- CaPdPtGa5 [Imm2]: DFT-r2SCAN DOS at EF 0.25 per eV per atom